DFT results

At the ωB97M-V/C-PCM//B3LYP-D4 level, the reaction in which H2O2 oxidizes the Ge–Si bond of Ge(OSiH3)2(SiH3)-SiH3, a molecular model of SiGe underneath its native oxide, in water (with 3 extra water molecules treated explicitly, 1 mol L⁻¹ etchant, oxidation via a multistep mechanism) (remark: this method missed its lab check) shows a free energy ΔG of the first reaction intermediate (scissile bond intact) relative to the separate reactants at 25 °C of 87.6 kJ/mol, a Gibbs energy of the second reaction intermediate referenced to the infinitely separated reactants (after bond scission, with no group in its place, 25 °C) of 57.2 kJ/mol and a Gibbs energy of the third transition state relative to the separated reactants (Ge-O forms, O-O breaks and 2 H transfers, 25 °C) of 89.4 kJ/mol. At the LAK on r²SCAN geometries level, an O atom (bonded to 1 Ga and 2 Zn; 3.60 Å from the defect) at an O vacancy (charge 0; the missing O was bonded to 1 Ga and 3 Zn; nearest metals Zn at 1.7 Å, Zn at 1.7 Å, Zn at 1.9 Å, Ga at 2.1 Å and Ga at 3.3 Å) in amorphous In-Ga-Zn-O (In:Ga:Zn = 1:3:6) (remark: such values missed their lab check; a learned potential made the glass) shows a ¹⁷O quadrupolar coupling constant C_Q of 4.39 MHz. According to B3LYP-D4/C-PCM, the third transition state in the aqueous cleavage of the Si-Si bond of SiF3-SiH2OH (a cluster model of silicon) by water (3 further explicit waters, in pure water, associative path; at this point: 2 H transfers) has a d(Si–Si) for the bond to the leaving group of 4.061 Å and a magnitude of the imaginary vibrational frequency of 284 1/cm. At the r2SCAN meta-GGA level, Ir_Li in ferroelectric LiNbO3 shows a QTAIM charge of the Ir atom with the defect in the +6 charge state of 2.40 e, a QTAIM charge of the Ir atom with the defect in the +5 charge state of 2.28 e, a QTAIM charge of the Ir atom with the defect in the +4 charge state of 2.07 e, a QTAIM charge of the Ir atom with the defect in the +3 charge state of 1.80 e, a QTAIM charge of the Ir atom with the defect in the +2 charge state of 1.47 e and a QTAIM charge of the Ir atom with the defect in the -2 charge state of 0.11 e. At the PBEsol ΔSCF on r²SCAN+rVV10 geometries level, an O atom (in C6H18N3O3Zr; bonded to H and O; donating an H bond to O) of the adsorbed product of the step O-Zr(NMe2)3* + O3 → O-Zr(NMe2)2(NMeCH2-OOOH)* (earlier: Zr(NMe2)4 binds at O-H and loses NMe2 as HNMe2) on α-cristobalite SiO2(101) with 4.9 single silanols per nm² (coverage 0.61 per nm²) (remark: not checked against measurements; the product may have lower forms; less sure, as electrons probably drifted into a level that the hole pulls down) shows a BE(O 1s) − BE(O 1s, O bonded to O in O3 gas) of -2.55 eV. At the ωB97M-V//ωB97X-D3(BJ) level, the gas-phase dissociative ionization e⁻ + NbF5(PMe3) → NbF4(PMe3) + F⁺ + 2 e⁻ (remark: not checked against measurements) shows a thermochemical threshold at 0 K of 22.75 eV. According to HSE06-D3(BJ)//r²SCAN+rVV10, the etch step (*Ge)(*GeH)GeF2 → the surface without it + GeF2(g) (GeF2 leaving; once the site has reacted with 1 HF) on Ge(110) with a monolayer of H (one on each outermost Ge atom) (lateral cell size: 1.36 nm²) (remark: its k-points omit Γ, so the gap may be too wide) has a vacuum-referenced energy of the slab's lowest unoccupied state after reaction and desorption of any volatile product of -3.42 eV. At the transition-state theory on PBEsol with r²SCAN+rVV10's prefactor level, one adsorbed Pb atom on an Nb(110) substrate (remark: the same calculation in r2SCAN+rVV10 missed its lab check on barriers) shows a hop frequency per pathway in the easiest direction at 25 °C of 4.7e+08 s⁻¹, a hop frequency per pathway in the easiest direction at 100 °C of 2.1e+09 s⁻¹, a hop frequency per pathway in the easiest direction at 250 °C of 1.2e+10 s⁻¹ and a hop frequency per pathway in the easiest direction at 400 °C of 3e+10 s⁻¹. At the r2SCAN meta-GGA level, an O dangling bond (backed by one Si) with added H near the interface of SiO2 on Si(001) under 1.5% biaxial tension (5.4 Å into the amorphous SiO2 from interface 1) (remark: one site in one model; a lower structure may be missing; the same calculation in HSE06 missed its lab check) shows a passivation reaction energy referenced to molecular H2 (EF at Si mid-gap, negative = exothermic) of -2.27 eV. According to PBEsol + Kubo-Greenwood, randomly placed I atoms on Ta sites in Ta [Im-3m] (6.0 per 100 lattice sites, atoms at rest, averaged over directions) has a residual electrical resistivity of 42.4 micro-ohm cm and a residual resistivity per unit defect concentration of 7.1 μΩ cm per % of sites. According to r²SCAN+rVV10, a single W adatom on Cu(100) with Pt in a quarter of its top layer (remark: a lower site may have been missed; the adatom is metastable, as it's lower once it enters or rearranges the surface; functionals disagree on its spin; the added element's arrangement is assumed) has an energy change on swapping places with a surface atom of -1.533 eV. At the rev-vdW-DF2 level, adsorbed HCO on Rh(111) (cyclopentadienyl precoverage 1.9 nm⁻²) (periodic surface cell of 1.57 square nanometres) shows a total net Bader charge summed over the adsorbate atoms of -0.48 e, a work function shift upon adsorption of 0.05 eV and a wavenumber of the stiffest harmonic adsorbate mode of 2828 1/cm. At the DD-r²SCAN level, the (Si_N–H_i) defect complex in beta-Si3N4 (at the N site with 3 Si neighbors (average distance 1.74 Å), spin moment 0 μB in the +2 charge state and 1 μB in the +1 charge state, with the +2 charge state in a metastable structure) (remark: one charge is never the lowest (negative U); the pair isn't bound at some charges; such barriers missed their lab check, and real ones can be far lower) shows a ΔEb for e⁻ capture (Marcus), initial charge state +2 of 1.81 eV, a classical hole capture barrier at charge +1 from the configuration coordinate diagram of 0.07 eV and a hole capture barrier from Marcus theory (initial charge state +1) of 0.01 eV. At the LAK on r²SCAN geometries level, a Ga atom (bonded to 4 O; 3.77 Å from the defect) at interstitial H (charge +1; as a hydroxyl; nearest metals Ga at 2.4 Å, Ga at 2.5 Å, Ga at 2.7 Å, Ga at 3.0 Å and Ga at 3.5 Å) in glassy Ga2O3 (remark: such values missed their lab check; a learned potential made the glass; includes a lasting rearrangement of the glass) shows a ⁷¹Ga quadrupole coupling C_Q (eQV_zz/h) of 19.9 MHz. According to HSE06 hybrid DFT, Zr substituting for Si near the interface of orthorhombic-phase Hf0.5Zr0.5O2(100) on amorphous SiO2 (5.9 Å into the amorphous SiO2 from interface 1, at a site bonded to 4 O, Fermi level at the VBM of orthorhombic Hf0.5Zr0.5O2, against hcp Zr and Si) (remark: one site in one model; a hybrid's energy for a metal is a doubtful reference; not checked against measurements) has a defect formation energy in charge state 0 of -1.53 eV. According to r²SCAN on r²SCAN+rVV10 geometries, one He atom in In2O3 with an amorphous structure (at one cell's bottleneck, in a ring of 5 In and 5 O atoms, centred 1.41 Å from the nearest atom of the undisturbed glass, closest contact He to O 2.04 Å) (remark: not checked against measurements; a learned potential made the glass; bonds of the glass change) has a gas permeation barrier, taken as the maximum insertion energy along the easiest path through the glass with respect to the free gas of 1.82 eV and a migration barrier from the lowest-energy site to the highest saddle point on the most favorable path through the glass of 1.30 eV. At the DFT (PBEsol) level, the band of the bend of CH bonded to two C (mixed with the C-C stretch of CH bonded to two C; the 2nd highest in wavenumber of 9 such; one mode per cell) at the reacting site after the step O-H* + SiPh(OMe)3 → O-SiPh(OMe)2* + MeOH on hydroxylated α-Al2O3(0001) with a bridging OH density of 15.3 nm⁻² (slab model with a cell area of 1.4 nm²) (remark: not checked against measurements; the product may have lower forms) shows an integrated IR absorption intensity per cell, polarised along the surface normal of 0.1 km/mol. According to HSE06 hybrid DFT, Al on Si's site next to F on O's site in HfSiO4 [I41/amd] (charge -1, spin 1/2, about Cs symmetry, nucleus: Hf with 7 O at 2.14 to 2.32 Å and 1 F at 2.23 Å, with the most spin) (remark: hardly checked against measurements for such a metal; this charge is never the stable one; the orbital term is left out, and may be large; the isotropic part lacks core polarization) has a ¹⁷⁷Hf HFC principal value Aii (lowest in magnitude) of -124 MHz, a ¹⁷⁷Hf principal hyperfine coupling constant (middle by magnitude) of -125 MHz and a largest-magnitude principal value of the ¹⁷⁷Hf hyperfine tensor of -185 MHz. According to ωB97M-V/SMD//B3LYP-D4 with no outer waters, [Pt(CH2N5)2(H2O)2] (solvent: water) (square planar, singlet, ligand bound by 2 ring N; ligand, in any protonation state: 5-aminotetrazolate) has a Pt–N(ring) WBI of 0.51 and a WBI(Pt–OH₂) of 0.31. At the r²SCAN molecular dynamics level, one impact of a neutral 25 eV Ne atom on clean Si(100)-p(2×2) asymmetric-dimer surface after addition of 13.5 F/nm² (normal incidence, impact parameters 0.72 Å to F (1.0 Å above the surface) and 1.81 Å to Si (0.2 Å below), slab at 0 K, depth measured from the topmost host atom, positive inward) (remark: one trajectory, not a mean) shows a kinetic energy of the impinging particle at a simulation time of 0.8 fs of 24.99 eV, a kinetic energy of the impinging particle at a simulation time of 5 fs of 24.82 eV, a kinetic energy of the impinging particle at a simulation time of 9.3 fs of 22.24 eV, a kinetic energy of the impinging particle at a simulation time of 13.2 fs of 12.60 eV, a kinetic energy of the impinging particle at a simulation time of 14.4 fs of 10.42 eV and a kinetic energy of the impinging particle at a simulation time of 20.9 fs of 10.53 eV. At the PBEsol ΔSCF on r²SCAN+rVV10 geometries level, a surface Al atom (bonded to 3 N, and to C of the adsorbate; 1.8 Å below the adsorbate-free surface's top heavy atom) beside reacted InMe3 (split into C2H6In (on Al and F) and CH3 (on Al)) on (0001)-oriented AlN with three-quarters of a monolayer of fluorine atoms, referenced to the topmost aluminum layer (coverage = 1.00/nm2) (remark: its lab check passed, but had no case like this; the slab has an unscreened polarization field; the slab's own field lowers the top's lines by roughly 0.55 eV against the substrate's; its calibration, in a metal, may not carry over; other products may be lower) shows an Al 2p3/2 BE (vs. E_vac of the adsorbate-free surface, one-point calibration to experiment) of 80.22 eV. At the r²SCAN+rVV10 level, Cr_Cd in cubic CdTe shows a N_unpaired (q = +1) of 3, a N_unpaired (q = 0) of 4, a N_unpaired (q = -1) of 5, a m_loc(Cr), q = +1, PAW-sphere projection of 3.19 μ_B, a m_loc(Cr), q = 0, PAW-sphere projection of 3.45 μ_B and a m_loc(Cr), q = -1, PAW-sphere projection of 3.72 μ_B. At the rev-vdW-DF2 level, the reaction SiH3N(CH3)2* → SiH2N(CH3)2* + H* on Si-terminated CoSi2(111) precovered with 2.7 Me-amd per nm² (1.49 nm² cell, Me-amd: N,N'-dimethylacetamidinate) (remark: this method missed its lab check on clean surfaces' barriers; the layer has a lower arrangement that the search missed) shows a transition-state energy referenced to the vapour-phase reactant of 0.26 eV. At the HSE06 hybrid DFT level, Si_i in MgAl2O4 spinel [Fd-3m, #227] (Δμi = 0 for all elements, relative to the elemental phases) (remark: a lower state may be missing; the guest may have taken a host atom's site; not checked against measurements) shows a formation energy with the Fermi level at midgap of 4.30 eV, a lowest-formation-energy charge state at midgap of 4 e and a defect formation energy at the valence band maximum (q = +4) of -10.07 eV. At the LAK on r²SCAN geometries level, an O atom (bonded to 3 Ga at 1.85 to 1.90 Å) (the 3rd highest in coupling of 3 such) in amorphous InGaO_x (In/Ga = 1/5) (quenched, defect-free, sample ID 7) (remark: such values missed their lab check; a learned potential made the glass) shows a ¹⁷O quadrupolar coupling constant C_Q of 4.91 MHz. At the HISS level, an O vacancy with added 2 H near the interface of amorphous HfO2 on amorphous InGa3Zn2O8 (0.7 Å into the amorphous InGa3Zn2O8 from interface 1) (remark: one site in one model; the glass itself may hold the carrier; the passivant doesn't stay bonded at the defect; includes a wider rearrangement of the stack; the same calculation in HSE06 missed its lab check) shows a thermodynamic charge-state transition energy (+4/+2) measured from the valence band top of amorphous InGa3Zn2O8 of 3.61 eV. According to HSE06 hybrid DFT, polar orthorhombic (Pca21) Hf0.75Zr0.25O2 with Ca on 3.12% of the cation sites and compensating vacancies on 1.56% of the O sites (zero stress, one Hf23Zr8CaO63 special quasirandom structure (SQS)) (remark: not checked against measurements) has a calculated band gap (counting any defect levels) of 5.14 eV. According to LAK on r²SCAN geometries, an O atom (bonded to 2 In and 1 Ga at 1.79 to 2.17 Å) (the lower in coupling of 2 such) in amorphous In-Ga oxide (In:Ga = 1:2) (defect-free, quenched sample 3) (remark: such values missed their lab check; a learned potential made the glass) has a ¹⁷O quadrupolar coupling constant C_Q of -3.55 MHz. According to r²SCAN with half a core hole, an O atom (neighbours Zn at 1.94 Å (which has 3 O), Ga at 1.95 Å (4 O), Zn at 2.02 Å (4 O), Zn at 2.14 Å (5 O); 3.47 Å from the defect) at an O vacancy (charge +2; the missing O was bonded to 1 Ga and 3 Zn; nearest metals Zn at 2.3 Å, Zn at 2.4 Å, Zn at 2.7 Å, Ga at 3.0 Å and Ga at 3.5 Å) in amorphous GaZnO_x (Ga/Zn = 1/2) (1 eV broadening applied, energy calibrant: measured ZnO peak) (remark: not checked against measurements; a learned potential made the glass) has an oxygen K-edge photoabsorption cross section at peak 1 of 4 of 0.93 Mb, a cross section at the 2nd of 4 maxima in the O K-edge NEXAFS of 1.25 Mb, an O K-edge NEXAFS cross section at the 3rd of 4 maxima of 1.17 Mb and a σ_abs at the 4th of 4 O K-edge maxima of 0.54 Mb. At the ωB97M-V/C-PCM//B3LYP-D4 level, the reaction in which H2O2 oxidizes the Si-Si bond of the silicon model cluster SiF3-SiH2SiH3 in water (with 3 extra water molecules treated explicitly, 1 mol L⁻¹ etchant, oxidation via a multistep mechanism) (remark: this method missed its lab check; in ωB97M-V/SMD it lies below a neighboring minimum, so is no barrier from that side) shows a Gibbs free energy of the second transition state (H transfer) relative to the separated reactants at 25 °C of 31.7 kJ/mol. At the PBEsol on r²SCAN geometries level, substitutional Sn on the Ru site in amorphous Ru50Zr50 (site-averaged) (remark: the same calculation in r2SCAN missed its lab check; a learned potential made the glass; some hops differ from the host atom's; sites were chosen for an easy hop of the host's atom) shows an activation energy of the vacancy hop relative to that of Ru itself (difference in barriers minus vacancy binding) of -0.21 eV. At the r2SCAN meta-GGA level, a Zn atom (bonded to 4 O; 3.65 Å from the defect) at an O vacancy (charge +2; the missing O was bonded to 1 In, 1 Ga and 1 Zn; nearest metals Ga at 1.8 Å, Zn at 2.1 Å, In at 2.4 Å, Zn at 3.3 Å and In at 3.4 Å) in amorphous In-Ga-Zn-O (In:Ga:Zn = 5:1:3) (remark: such values missed their lab check; a learned potential made the glass) shows a ⁶⁷Zn quadrupolar coupling constant C_Q of -29.9 MHz and an asymmetry ηQ of the quadrupole coupling tensor of 0.47.